Simulation summary

V4SnN2O (P-6m2) by HSE12s => computed band gap 0.00 eV
Nb2Ni3RhAl6 (I4mm), at 5 GPa by GGA-PBEsol => computed band gap 0.00 eV
Mg2Au4SeS7 (P1) by HSE => computed band gap 1.35 eV
HfTaGa (Fmmm) by HSE => computed band gap 0.00 eV
HgPb3Se3Te (R3m), at 2 GPa by r²SCAN => computed band gap 0.56 eV
Zn4SiGe3N8 (P1) by HSE12s => computed band gap 3.95 eV
vacancy-ordered double perovskite Cs2HfBr6 (Fm-3m), on the lattice of Cs2HfCl6 by HSE => computed band gap 4.36 eV
NaAgPtH6 (P312) by GGA-PBEsol => computed band gap 1.35 eV
Mn3Ni (Pm-3m) by GAM (remark: doubtful) => computed band gap 0.00 eV
Fr2Se3 (Cmc21) by DD-r2SCANH => computed band gap 2.42 eV
Ga3P2N (P3m1) by HISS+SOC => computed band gap 0.29 eV
SrCoSi (P4/nmm) by HSE12s => computed band gap 0.00 eV
MnBeZn2O4 (I-42m), on the lattice of MgBeZn2O4 by r²SCAN => computed band gap 0.70 eV
InAlPSb (R3m) by HISS => computed band gap 0.70 eV
ZrPtGe (P-62m), on the lattice of ZrNiGe by HSE => computed band gap 0.00 eV
Li4BaP2 (R-3m) by r²SCAN => computed band gap 1.06 eV